[PBE] CaNi₂As₂(100) [I4/mmm, #139], film 8.2 angstroms in thickness: avg. NN distance r_NN = 2.449 angstrom, film thickness (nucleus to nucleus) = 6.705 angstrom, minimum interatomic distance = 2.313 angstrom
[PBEsol] CdHgSTe [P3m1, #156]: formation energy from the elements = -0.25 eV atom⁻¹